DFT results

| Compound | Symmetry | System | Theory | Remark | Result | experimental value |
|---|---|---|---|---|---|---|
| Ba2Sr2Bi2O | I4/mmm | - | MACE-MPA-0 (machine-learned potential) | - | bulk elastic modulus 35 GPa | - |
| CsK2I3 | P-3m1 | - | HISS+SOC | - | calculated VBM–CBM gap 4.87 eV | - |
| HfPt2 | I4/mmm | - | HSEsol | without LO-TO splitting | top zone-centre optical mode 161 cm⁻¹ | - |
| CaGa2Se4 | P-42m | - | TM | - | average electron effective mass 0.20 m₀ | - |
| InGaS2Se | Cm | - | MACE-MPA-0 (machine-learned potential) | - | lowest zone-centre optic mode frequency (negative when imaginary) 26.16 cm⁻¹ | - |
| Rb2TlTaSe4 | I-42m | - | DFT-PBEsol | - | static ε_r 11.5 | - |
| CaPdCoP2 | F222 | - | DFT-r2SCAN | - | unit-cell parameter a 5.656 Å; b-axis lattice constant 5.655 Å; lattice parameter c 9.680 Å; mass per unit volume 5.736 g cm⁻³; mean distance to the closest neighbouring atom 2.467 Å; mean Co–neighbor distance (4 nearest neighbors) 2.377 Å | - |
| Ti4Rh3Au5 | C2/m | - | DFT-PBEsol | - | ΔH_f -0.46 eV per atom | - |
| cubic perovskite CsHgF3 | Pm-3m | -1.2% biaxial strain parallel to (111) | DFT-r2SCAN | - | unit-cell parameter a 4.585 Å; mass per unit volume 6.732 g cm⁻³; mean distance to the closest neighbouring atom 2.476 Å; shortest bond length from Cs to its first coordination sphere 3.212 Å; longest Cs–X distance (X = first-shell neighbor) 3.272 Å; strain perpendicular to the (111) plane 1.569 % | unstrained CsHgF3 (cubic perovskite, Pm-3m): a = 4.57 Å |
| BeHgS2 | P-4m2 | - | PBEsol on HSE06 bands + SOC | doubtful | directionally averaged electron mobility at 300 K 199.9 cm²/(V s); electron mobility perpendicular to the c axis at 300 K 189.3 cm²/(V s); μ_e,∥c (300 K) 221.2 cm²/(V s); longitudinal electron mobility (parallel to stress, 300 K) 221.2 cm²/(V s); mean electron mobility transverse to the applied stress at 300 K 189.3 cm²/(V s); orientation-averaged mobility of holes at 300 K 30.01 cm²/(V s) | - |
| ScInAl2N4 | R-3m | -2.4% biaxial strain parallel to (0001) | DFT-PBEsol | - | average volume per atom 9.7 Å^3/atom | - |
| VNbO4 | Cmm2 | - | AM05 | - | net magnetic moment μ 0.33 Bohr magnetons per atom | - |
| Mn5Fe3N2 | I4/mmm | - | MS-B86bl | - | net magnetic moment μ 2.44 Bohr magnetons per atom | - |
| TiMoCu | P4/nmm | -1.5% biaxial strain parallel to (100) | DFT-PBEsol | - | calculated VBM–CBM gap 0.00 eV | - |
| MgCu2S2 | P-3m1 | - | DFT-r2SCAN | - | ΔH_f -0.76 eV per atom | - |
| NiAuBi2 | P-3m1 | - | DFT-PBEsol | doubtful: differences from other cells or methods may come from unequal k-meshes, smearings or other settings | lowest zone-centre optic mode frequency (negative when imaginary) 79.42 cm⁻¹ | - |
| Cr3N | P6322 | -3% biaxial strain parallel to (0001) | DFT-r2SCAN | - | lowest zone-centre optic mode frequency (negative when imaginary) 138.2 cm⁻¹ | - |
| GaAl3Sb3As | Pm | - | PET-OMAD-S (machine-learned potential) | - | G_H 29.56 GPa; polycrystalline Young's modulus (Hill) 74.59 GPa; Hill-averaged Poisson ratio 0.262; empirically estimated Vickers hardness 4.464 GPa; longitudinal sound speed in the polycrystalline material 4.522 km s⁻¹; polycrystalline shear wave velocity 2.569 km s⁻¹ | - |
| V4NiPd | Cmmm | - | rMS-RPBEl | doubtful: it includes the strain energy of another functional's geometry | ΔH_f -0.17 eV per atom | - |
| 2H-AgAlO2 | - | +3% strain along [0001], no Poisson relaxation | DFT-r2SCAN | - | static ε_r 10.5 | - |
| Sn4SiGe3 | Pmm2 | - | DFT-PBEsol | - | lowest zone-centre optic mode frequency (negative when imaginary) 29.81 cm⁻¹ | - |
| RhAl3S6 | R-3 | +1.6% [0001] uniaxial strain | DFT-r2SCAN | - | lowest zone-centre optic mode frequency (negative when imaginary) 154.8 cm⁻¹; orientationally averaged electronic relative permittivity ε_r,∞ 9.621; long-wavelength index of refraction (isotropic average) 3.102 | - |
| Mg4Bi2AsPO12 | Amm2 | - | M06-SX | - | calculated E_g^dir 5.352 eV | - |
| TaTiNb4Si4 | P4/m | -0.5% biaxial strain parallel to (001) | HSE03 | - | density of states within about 0.2 eV of the Fermi energy 0.431 states/eV per atom; E(ε) − E(0) 0.949 meV atom⁻¹; half-trace of the in-plane stress tensor (compression negative) -2.140 GPa | - |
| Ag2B2TeS2Se | C2 | biaxially strained by +3.6% in the (001) plane, cell otherwise fixed | DFT-r2SCAN | - | calculated E_g^dir 1.840 eV | - |
| Hf2TiRu3Fe3Si3 | Imm2 | - | DFT-HSE06 | - | calculated E_g^dir 1.630 eV | - |
| Sr2HFCl2 | P-4m2 | - | TPSS | - | average electron effective mass 0.52 m₀ | - |
| BaAgIn2 | R3m | - | optB88-vdW | - | average volume per atom 31.2 Å^3/atom | - |
| NaInSeTe | R3m | - | DFT-r2SCAN | doubtful | direction-averaged hole mass m_h (harmonic mean) 0.771 m₀ | - |
| ScRh2Si2 | I4/mmm | - | DFT-PBEsol | - | density of states within about 0.2 eV of the Fermi energy 0.419 states/eV per atom; G_H 86.17 GPa; polycrystalline Young's modulus (Hill) 222.6 GPa; single-crystal elastic constant C11 280.2 GPa; single-crystal elastic constant C12 142.5 GPa; single-crystal elastic constant C13 110.8 GPa | - |
| KLaIn2I6 | R3 | - | DFT-PBEsol | - | average volume per atom 46.0 Å^3/atom | - |
| NbNiAs | P-62m | - | DFT-PBEsol | without LO-TO splitting | top zone-centre optical mode 294 cm⁻¹ | - |